Calculated properties

Compound & Symmetry & System & Method & Remark & Result \\
\hline
Ni$_3$InN & Pm$\bar{3}$m, cubic & geometry optimized at the r²SCAN level & r²SCAN & - & areal ballistic conductance for transport normal to the (001) plane 0.351 ×10¹⁵ S/m²; areal ballistic conductance for transport normal to the (110) plane 0.365 ×10¹⁵ S/m²; areal ballistic conductance for transport normal to the (111) plane 0.377 ×10¹⁵ S/m² \\
TaRuSi & Ima2, orthorhombic & crystal structure from r2SCAN, cell edges c, a, b in order of increasing length & r²SCAN + SOC & - & areal ballistic conductance for transport normal to the (111) plane 0.300 ×10¹⁵ S/m² \\
LaNi & Cmcm, orthorhombic & structure optimized with r2SCAN, axes chosen so that b > c > a & r²SCAN + SOC & - & areal ballistic conductance for transport normal to the (001) plane 0.740 ×10¹⁵ S/m²; areal ballistic conductance for transport normal to the (100) plane 0.611 ×10¹⁵ S/m²; areal ballistic conductance for transport normal to the (010) plane 0.438 ×10¹⁵ S/m²; areal ballistic conductance for transport normal to the (110) plane 0.600 ×10¹⁵ S/m²; areal ballistic conductance for transport normal to the (101) plane 0.708 ×10¹⁵ S/m²; areal ballistic conductance for transport normal to the (011) plane 0.706 ×10¹⁵ S/m² \\
Ta3AlC2 & P63/mmc & - & r²SCAN & not checked against measurements & areal ballistic conductance for transport normal to the (0001) plane 0.0821 ×10¹⁵ S/m²; areal ballistic conductance for transport normal to the (10$\bar{1}$0) plane 0.0995 ×10¹⁵ S/m²; areal ballistic conductance for transport normal to the (11$\bar{2}$0) plane 0.100 ×10¹⁵ S/m²; areal ballistic conductance for transport normal to the (10$\bar{1}$1) plane 0.0993 ×10¹⁵ S/m²; orientation-averaged ballistic conductance per unit area 0.0956 ×10¹⁵ S/m² \\
ZrNbP & Pnma, orthorhombic & after r2SCAN structural relaxation, unit cell with b < a < c & r²SCAN + SOC & - & areal ballistic conductance for transport normal to the (001) plane 0.379 ×10¹⁵ S/m²; areal ballistic conductance for transport normal to the (100) plane 0.392 ×10¹⁵ S/m²; areal ballistic conductance for transport normal to the (010) plane 0.337 ×10¹⁵ S/m²; areal ballistic conductance for transport normal to the (110) plane 0.353 ×10¹⁵ S/m²; areal ballistic conductance for transport normal to the (101) plane 0.392 ×10¹⁵ S/m²; areal ballistic conductance for transport normal to the (011) plane 0.343 ×10¹⁵ S/m² \\
ScRhSi & Pnma, orthorhombic & after r2SCAN structural relaxation, unit cell with b < a < c & r²SCAN + SOC & - & areal ballistic conductance for transport normal to the (111) plane 0.319 ×10¹⁵ S/m² \\
body-centered tetragonal indium metal & - & geometry optimized at the r²SCAN level & GGA-PBEsol & - & areal ballistic conductance for transport normal to the (001) plane 1.05 ×10¹⁵ S/m²; areal ballistic conductance for transport normal to the (100) plane 0.971 ×10¹⁵ S/m²; areal ballistic conductance for transport normal to the (110) plane 1.04 ×10¹⁵ S/m²; areal ballistic conductance for transport normal to the (101) plane 1.01 ×10¹⁵ S/m²; areal ballistic conductance for transport normal to the (111) plane 1.02 ×10¹⁵ S/m² \\
β-MoNi$_4$ & - & geometry optimized at the r²SCAN level & r²SCAN & - & areal ballistic conductance for transport normal to the (001) plane 0.786 ×10¹⁵ S/m²; areal ballistic conductance for transport normal to the (100) plane 0.649 ×10¹⁵ S/m²; areal ballistic conductance for transport normal to the (110) plane 0.651 ×10¹⁵ S/m²; areal ballistic conductance for transport normal to the (101) plane 0.751 ×10¹⁵ S/m²; areal ballistic conductance for transport normal to the (111) plane 0.727 ×10¹⁵ S/m² \\
Cd$_3$In & Pm$\bar{3}$m, cubic & geometry optimized at the r²SCAN level & HSE & the lattice has imaginary phonons at 295 K in one or more functionals & areal ballistic conductance for transport normal to the (001) plane 0.895 ×10¹⁵ S/m²; areal ballistic conductance for transport normal to the (110) plane 0.892 ×10¹⁵ S/m²; areal ballistic conductance for transport normal to the (111) plane 0.878 ×10¹⁵ S/m² \\
BaMgGe & P4/nmm, tetragonal & geometry optimized at the r²SCAN level & HSE & its Fermi surface is small, so slight doping could change this greatly & areal ballistic conductance for transport normal to the (001) plane 0.0266 ×10¹⁵ S/m²; areal ballistic conductance for transport normal to the (100) plane 0.0471 ×10¹⁵ S/m²; areal ballistic conductance for transport normal to the (110) plane 0.0449 ×10¹⁵ S/m²; areal ballistic conductance for transport normal to the (101) plane 0.0423 ×10¹⁵ S/m²; areal ballistic conductance for transport normal to the (111) plane 0.0432 ×10¹⁵ S/m² \\
LuCd$_2$ & P6/mmm, hexagonal & geometry optimized at the r²SCAN level & r²SCAN & the lattice has imaginary phonons at 295 K in one or more functionals & areal ballistic conductance for transport normal to the (0001) plane 0.826 ×10¹⁵ S/m²; areal ballistic conductance for transport normal to the (10$\bar{1}$0) plane 0.585 ×10¹⁵ S/m²; areal ballistic conductance for transport normal to the (11$\bar{2}$0) plane 0.603 ×10¹⁵ S/m²; areal ballistic conductance for transport normal to the (10$\bar{1}$1) plane 0.798 ×10¹⁵ S/m² \\
Li$_2$MgIn & Fm$\bar{3}$m, cubic & - & r²SCAN + SOC & not checked against measurements & areal ballistic conductance for transport normal to the (001) plane 0.613 ×10¹⁵ S/m²; areal ballistic conductance for transport normal to the (110) plane 0.635 ×10¹⁵ S/m²; areal ballistic conductance for transport normal to the (111) plane 0.657 ×10¹⁵ S/m²; orientation-averaged ballistic conductance per unit area 0.637 ×10¹⁵ S/m² \\
LaIr$_5$ & P6/mmm, hexagonal & geometry optimized at the r²SCAN level & r²SCAN & - & areal ballistic conductance for transport normal to the (0001) plane 1.13 ×10¹⁵ S/m²; areal ballistic conductance for transport normal to the (10$\bar{1}$0) plane 0.823 ×10¹⁵ S/m²; areal ballistic conductance for transport normal to the (11$\bar{2}$0) plane 0.845 ×10¹⁵ S/m²; areal ballistic conductance for transport normal to the (10$\bar{1}$1) plane 1.07 ×10¹⁵ S/m² \\
rock-salt zirconium(III) nitride & - & - & r²SCAN & not checked against measurements & areal ballistic conductance for transport normal to the (001) plane 1.06 ×10¹⁵ S/m²; areal ballistic conductance for transport normal to the (110) plane 1.14 ×10¹⁵ S/m²; areal ballistic conductance for transport normal to the (111) plane 1.17 ×10¹⁵ S/m²; orientation-averaged ballistic conductance per unit area 1.12 ×10¹⁵ S/m² \\
Y2Ni3Si5 & Ibam & r2SCAN structure, axes c < a < b & HSE & - & areal ballistic conductance for transport normal to the (001) plane 0.368 ×10¹⁵ S/m²; areal ballistic conductance for transport normal to the (100) plane 0.247 ×10¹⁵ S/m²; areal ballistic conductance for transport normal to the (010) plane 0.315 ×10¹⁵ S/m²; areal ballistic conductance for transport normal to the (110) plane 0.281 ×10¹⁵ S/m²; areal ballistic conductance for transport normal to the (101) plane 0.337 ×10¹⁵ S/m²; areal ballistic conductance for transport normal to the (011) plane 0.364 ×10¹⁵ S/m² \\
ScFeB$_4$ & Pbam, orthorhombic & crystal structure from r2SCAN, cell edges c, a, b in order of increasing length & r²SCAN & - & areal ballistic conductance for transport normal to the (111) plane 0.299 ×10¹⁵ S/m² \\
L12 ZrRh3 & Pm-3m & - & GGA-PBEsol & not checked against measurements & areal ballistic conductance for transport normal to the (001) plane 1.04 ×10¹⁵ S/m²; areal ballistic conductance for transport normal to the (110) plane 1.05 ×10¹⁵ S/m²; areal ballistic conductance for transport normal to the (111) plane 1.08 ×10¹⁵ S/m²; orientation-averaged ballistic conductance per unit area 1.06 ×10¹⁵ S/m² \\
LiRhIn$_2$ & Fm$\bar{3}$m, cubic & - & LAK & not checked against measurements & areal ballistic conductance for transport normal to the (001) plane 0.796 ×10¹⁵ S/m²; areal ballistic conductance for transport normal to the (110) plane 0.771 ×10¹⁵ S/m²; areal ballistic conductance for transport normal to the (111) plane 0.801 ×10¹⁵ S/m²; orientation-averaged ballistic conductance per unit area 0.789 ×10¹⁵ S/m² \\
yttrium dodecaboride & Fm$\bar{3}$m, cubic & geometry optimized at the r²SCAN level & LAK & - & areal ballistic conductance for transport normal to the (001) plane 0.359 ×10¹⁵ S/m²; areal ballistic conductance for transport normal to the (110) plane 0.408 ×10¹⁵ S/m²; areal ballistic conductance for transport normal to the (111) plane 0.416 ×10¹⁵ S/m² \\
WNi$_4$ & I4/m, tetragonal & geometry optimized at the r²SCAN level & LAK & - & areal ballistic conductance for transport normal to the (001) plane 0.756 ×10¹⁵ S/m²; areal ballistic conductance for transport normal to the (100) plane 0.524 ×10¹⁵ S/m²; areal ballistic conductance for transport normal to the (110) plane 0.524 ×10¹⁵ S/m²; areal ballistic conductance for transport normal to the (101) plane 0.697 ×10¹⁵ S/m²; areal ballistic conductance for transport normal to the (111) plane 0.670 ×10¹⁵ S/m² \\
LaNi2Sn2 & P4/nmm & r2SCAN structure & r²SCAN & - & areal ballistic conductance for transport normal to the (001) plane 0.435 ×10¹⁵ S/m²; areal ballistic conductance for transport normal to the (100) plane 0.598 ×10¹⁵ S/m²; areal ballistic conductance for transport normal to the (110) plane 0.611 ×10¹⁵ S/m²; areal ballistic conductance for transport normal to the (101) plane 0.593 ×10¹⁵ S/m²; areal ballistic conductance for transport normal to the (111) plane 0.603 ×10¹⁵ S/m² \\
half-Heusler MgCuSb & F$\bar{4}$3m, cubic & geometry optimized at the r²SCAN level & r²SCAN & - & areal ballistic conductance for transport normal to the (001) plane 0.120 ×10¹⁵ S/m²; areal ballistic conductance for transport normal to the (110) plane 0.124 ×10¹⁵ S/m²; areal ballistic conductance for transport normal to the (111) plane 0.125 ×10¹⁵ S/m² \\
Ru$_2$Si & Pnma, orthorhombic & after r2SCAN structural relaxation, unit cell with b < a < c & LAK & - & areal ballistic conductance for transport normal to the (001) plane 0.541 ×10¹⁵ S/m²; areal ballistic conductance for transport normal to the (100) plane 0.491 ×10¹⁵ S/m²; areal ballistic conductance for transport normal to the (010) plane 0.763 ×10¹⁵ S/m²; areal ballistic conductance for transport normal to the (110) plane 0.657 ×10¹⁵ S/m²; areal ballistic conductance for transport normal to the (101) plane 0.539 ×10¹⁵ S/m²; areal ballistic conductance for transport normal to the (011) plane 0.707 ×10¹⁵ S/m² \\
Zr$_2$Cd & I4/mmm, tetragonal & geometry optimized at the r²SCAN level & GGA-PBEsol & - & areal ballistic conductance for transport normal to the (001) plane 0.464 ×10¹⁵ S/m²; areal ballistic conductance for transport normal to the (100) plane 0.602 ×10¹⁵ S/m²; areal ballistic conductance for transport normal to the (110) plane 0.604 ×10¹⁵ S/m²; areal ballistic conductance for transport normal to the (101) plane 0.601 ×10¹⁵ S/m²; areal ballistic conductance for transport normal to the (111) plane 0.606 ×10¹⁵ S/m² \\